First-principles data

crystal  symmetry  system  functional  remark  result
ScTaRuFe  #99  -  PBEsol  -  density of states N(E) averaged over approximately EF ± 0.4 eV 0.434 states/eV per atom
HfTiCN  P3m1  -  LDA  -  density of states N(E) averaged over approximately EF ± 0.4 eV 0.378 states/eV per atom
FeCo2  #187  -  LDA  -  density of states N(E) averaged over approximately EF ± 0.4 eV 1.467 states/eV per atom; spin polarization P close to the Fermi level -19.01 %; largest local spin magnetic moment μ_spin 2.033 μ_B
RuPtNi2Si2Ge2  #6  (1,1) superlattice  PBE  doubtful: the average over energy may be far from the value at the Fermi level itself, and can even change the other way  density of states N(E) averaged over approximately EF ± 0.4 eV 0.349 states/eV per atom